DFT results

CaTh31 (Pm-3m, cubic) by r²SCAN => net magnetization 0.00 μB per atom
Tb2SnS5 (Pbam) by r²SCAN+rVV10 (remark: 4f moments left out) => net magnetization 0.00 μB per atom